We ran r2SCAN on PmCmV2O8 [I-4m2] and found that its sizes of spin moments without 4f moments (with spin-orbit coupling, Cm) is 6.15 μB and its net non-4f spin moment including spin–orbit interaction is 6.84 μB per formula unit. When WDyBa2O6 [C2/m] is calculated with r2SCAN+U, the magnitude of the W spin magnetic moment with spin-orbit coupling, excluding 4f moments is 0.38 μ_B.